Calculated properties

Y6InBiCO in F-43m was studied in AM05 (remark: doubtful: it includes the strain energy of another functional's geometry), where its energy of mixing from Y6InBiO2 and Y6InBiC2 in the Fm-3m structure equals -23.24 meV/atom.